Q: What does transition-state theory on r²SCAN+rVV10 give for the reaction [C6H5N]H* + Hf(NMe2)4 → [C6H5N]Hf(NMe2)3* + HNMe2 (Hf(NMe2)4 = tetrakis(dimethylamido)hafnium) at a full inhibitor layer of aniline (bound by aniline + OH* → C6H6N* + H2O; 4.6 per nm²), less one molecule per cell, on hydroxylated m-HfO2(-111) (2.3 terminal OH/nm², 2.3 bridging OH/nm²) (A = 1.31 nm², P = 10 Pa) (remark: not checked against measurements; from a constrained structure, not a true saddle; with estimated vibrations)?
A: The log₁₀ of the Arrhenius prefactor for the surface reaction starting from the adsorbed state, in s⁻¹, at 250 °C is 6.5 and the log10[k(250 °C)/s⁻¹] for the adsorbed precursor state reacting is -30.9.

Task: estimate the transition-state theory on r²SCAN+rVV10 result for the reaction Hf(MeCp)2Me(OMe) → Hf(MeCp)2(OMe)* + Me* (Hf(MeCp)2Me(OMe) = methoxo(methyl)bis(methylcyclopentadienyl)hafnium) at a full inhibitor layer of butanethiol (bound by BuSH → C4H9S* + ½ H2; 6.1 per nm²) on W (110), bare (A = 1.48 nm², P = 10 Pa) (remark: not checked against measurements; from a constrained structure, not a true saddle; with estimated vibrations).
Answer: log₁₀ of the Arrhenius prefactor for the surface reaction starting from the adsorbed state, in s⁻¹, at 250 °C 9.7 and log10[k(250 °C)/s⁻¹] for the adsorbed precursor state reacting -62.8